Computed values

Y2Rh3PdGa4 (C222), substitutional Zr on the Y site (Zr_Y), site fraction 1/6
functional: PET-OMat-S (machine-learned potential)
substitutional energy: 1.23 eV